crystal; case; theory; remark; binding energy offset of the zinc 2p3/2 photoemission peak from the substrate's own peak [eV]; Zn 2p3/2 BE shift from the substrate line (initial-state part only) [eV]; screening component of the substrate-referenced zinc 2p3/2 binding-energy shift [eV]
clean a-InGaZnO4 slab; "surface Zn atom (bonded to 3 O, and to O of the adsorbate; 1.6 Å below the adsorbate-free surface's top heavy atom) beside reacted hexafluoroacetylacetone (enol) (split into C5HF6O2 (on In and Zn) and H (on O)), at a coverage of 0.86/nm²"; r²SCAN ΔSCF on r²SCAN+rVV10 geometries; "its lab check passed, but had no case like this; one small patch, and a learned potential made the glass; other products may be lower"; 0.37; 0.20; 0.17